DFT results

1. In substituting for Si in plane 2 (site 1, 4 Si neighbors) at the a-Ti0.33Si0.67/Si interface, sample 1: r2SCAN (VASP, relaxed) segregation energy from the bulk -0.782 eV, shift of the electron barrier 0.0717 eV, volume added by the dopant 2.89 Å³